Compound  System  Method  Remark  Activation energy Ea (reference: reactants adsorbed separately) [eV]
reaction MoH2(EtCp)2* + H* → MoH2(EtCp)* + EtCpH* on Mo(110)  EtCpH: 1-ethylcyclopentadiene  RPBE//rev-vdW-DF2  a much lower path may exist; only an estimate, as no saddle converged  2.47
the reaction Ru(cod)* + O* → Ru(cyclo[CCH2CH2CHCHCH2CH2CH])* + OH* on Ru(0001)  cod: 1,5-cyclooctadiene  rev-vdW-DF2  this method missed its lab check  1.17